Computed values

α-cristobalite SiO2(101) with 4.9 single silanols per nm², band of the symmetric Si-C stretch of CH3 bonded to Si (mixed with the symmetric Si-O stretch of O bonded to two Si; one mode per cell) at the reacting site before the step O-SiMe3* + AlCl3 → O-AlCl2* + SiMe3Cl (earlier: SiMe3(NMe2) binds at O-H and loses NMe2 as HNMe2), 1.6 nm² cell by r2SCAN+rVV10 (remark: such values missed their lab check in r2SCAN+rVV10; less sure, as it couples to atoms that were held) => harmonic normal-mode frequency 600 cm⁻¹, harmonic frequency ω of the deuterated analog (D for H) 545 cm⁻¹